orthorhombic NaLiTe (Pnma, orthorhombic), Br_Te, 1 out of 8 / PBEsol / unit-cell parameter a: 7.673 Å / lattice parameter b: 4.566 Å / length of lattice vector c: 8.329 Å / mean dopant-site bond length (CN = 9): 3.085 Å / relative change in mean atomic volume: 1.291 %
monoclinic Ca3Sb2S4Te2 (C2/m, monoclinic), Te_Ca^0 (site 2 of 2), calculated in a cell of 33 atoms / r²SCAN+D3(BJ) / avg. 1NN radial relaxation around the defect (+ outward, − inward): 0.103 Å / maximum host-atom displacement Δr_max: 0.637 Å
Mg2RuIn (P63/mmc) / rMS-RPBEl / volume per atom: 19.7 Å^3/atom
orthorhombic SrZnO2 (100) surface (Pna21, orthorhombic), 9.4 Å slab / optPBE-vdW / electron affinity (EA): 2.12 eV
Au5Ag (P4/mmm) / r²SCAN-L / DOS within ~0.4 eV of E_F: 0.289 states/eV per atom
trigonal Ga23GeSe12S12 (P31m, trigonal) / rVV10 (remark: doubtful) / largest on-site spin moment: 0.040 μB
tetragonal Mo4Cr (I4/m, tetragonal) / TM / DOS within ~0.4 eV of E_F: 0.709 states/eV per atom
tetragonal MnPt7 (I4/mmm, tetragonal), Fe_Mn, 1 out of 4 / PBEsol / DOS within ~0.4 eV of E_F: 1.109 states/eV per atom / spin polarisation in the vicinity of the Fermi level: 6.86 % / largest on-site spin moment: 3.937 μB
Zr3IrRhAuZn3 (P3), neutral Zn vacancy, 27-atom cell, from the pure elements / HSE06 (remark: doubtful: it includes the strain energy of another functional's geometry) / formation energy E_f: 1.76 eV
monoclinic MoTlOCl4 (C2, monoclinic), freestanding sheet, 2 monolayers / rVV10 / computed band gap: 0.53 eV
Pd4Au5 (I4/mmm), (100) surface, 12.8 Å film / HSE06 (remark: doubtful: it includes the strain energy of another functional's geometry) / specific surface energy: 1.39 J m-2
trigonal MgCd2SSe2 (11-20) surface (P3m1, trigonal), 7.8 Å slab / HSE06 / computed band gap: 2.41 eV
orthorhombic Hf5ZrSn2Ge (Amm2, orthorhombic) / PBEsol / volume per atom: 20.8 Å^3/atom
orthorhombic CaZnAl (Imm2, orthorhombic) / PBEsol / volume per atom: 21.0 Å^3/atom
MgZr3Rh4 (R-3m), (11-20) surface, 4.6 Å film / PBEsol / DOS within ~0.2 eV of E_F: 0.723 states/eV per atom
rhombohedral ordered Sr0.5Ca0.5F (10-10) surface (R-3m, rhombohedral), 11.8 Å slab / r²SCAN+SOC / DOS within ~0.2 eV of E_F: 0.300 states/eV per atom
Y5Pd4Ga (P4/mmm), (110) surface, 9.8 Å film / r2SCAN / nearest-neighbor distance averaged over all atoms: 2.886 Å / z_max − z_min of the slab's atomic positions: 7.560 Å / minimum interatomic distance: 2.800 Å
cubic Cu3Al (Pm-3n, cubic), Cd_Al, 1 out of 8 / PBEsol / substitution energy: 1.27 eV
La5Ir2Zn5 (C2/m), (100) surface, 11.5 Å film / r²SCAN+D3(BJ)-ATM / work function φ: 2.61 eV
monoclinic Y6As5S (C2/m, monoclinic), S_i^0, pure-element reservoirs, 36-atom supercell / HSE06 (remark: doubtful: it includes the strain energy of another functional's geometry) / formation energy E_f: 1.67 eV
Ni3Ti-type TiPt3 (0001) surface, 15.7 Å slab / r2SCAN / nearest-neighbor distance averaged over all atoms: 2.709 Å / z_max − z_min of the slab's atomic positions: 13.54 Å / minimum interatomic distance: 2.648 Å
hexagonal BaCuSb (11-20) surface (P63/mmc, hexagonal), 4.5 Å slab / HSE06 / valence band maximum below the vacuum level: 3.68 eV
tetragonal CeMo2CSi2 (P4/mmm, tetragonal), As_Si, 1 out of 8 / HSEsol / DOS within ~0.4 eV of E_F: 0.575 states/eV per atom
MnFeAl (P4/nmm), (100) surface, 5.6 Å film / PET-OMat-S (machine-learned potential) / specific surface energy: 2.41 J m-2
Sc3GeS2 (P-3m1), (11-20) surface, 7.4 Å film / HSE06 (remark: doubtful: it includes the strain energy of another functional's geometry) / specific surface energy: 1.25 J m-2
trigonal BaIrGeO6 (11-20) surface (P312, trigonal), 7.7 Å slab / r2SCAN (remark: not the ground state) / electron affinity (EA): 5.90 eV
tetragonal Y2O2BrI (P4mm, tetragonal) / rVV10 / compression modulus: 39 GPa
Ag4Hg2Sn2Se3S5 (P1) / HSE06 / computed band gap: 0.85 eV
monoclinic Ca3NbVO8 (Cm, monoclinic) / PBEsol (remark: doubtful: the cell and its end members may not have kept one structure) / mixing energy relative to Ca3V2O8 and Ca3Nb2O8 in the C2/m structure: 11.14 meV atom⁻¹
tetragonal CaZrFe4Si4 (P4/mmm, tetragonal) / PBEsol / DOS within ~0.4 eV of E_F: 0.971 states/eV per atom
Mg4IrPdIn2 (P-6m2) / PBEsol (remark: without LO-TO splitting) / maximum zone-center phonon frequency (no LO-TO splitting): 301 cm^-1
rhombohedral CuGeAsSe (R3m, rhombohedral) / vdW-DF2 / DOS within ~0.2 eV of E_F: 0.157 states/eV per atom / mean Fermi speed: 3.996 10⁵ m/s